{"formula": "Ti3GeO8", "sg": "C222", "case": "element: Ti", "xc": "r²SCAN, initial state alone", "site-averaged Ti 2p3/2 BE (initial-state approximation) [eV]": 453.59, "largest initial-state Ti 2p3/2 core-level shift between any two sites [eV]": 0.03}